trigonal YLuO₃ in P3m1 | DFT (PBE) | electron effective mass 0.46 m_e
tetragonal Cs₂Au₂I₅Cl in I4mm | DFT (PBEsol) | electron effective mass 0.16 m_e
hexagonal indium(II) telluride (InTe) in P6̄m2, 2D sheet, 1 layer | DFT-LDA (remark: doubtful) | electron effective mass 0.14 m_e
monoclinic WMoSeTe₃ in C2/m, 2D sheet, 2 layers | rev-vdW-DF2 | electron effective mass 1.12 m_e
monoclinic BeZnGe₂As₂P₂ in C2 | DFT (PBEsol) (remark: doubtful) | electron effective mass 0.20 m_e
Sn4Se5S3 in Cm | DFT (PBE) | electron effective mass 0.34 m_e
rhombohedral RbKSn₈P₆O₂₄ in R3 | DFT (PBE) (remark: doubtful: the result may have an error that comes from the set-up or the analysis) | electron effective mass 2.33 m_e
GeCSi4 in P-1 | r2SCAN meta-GGA | electron effective mass 0.27 m_e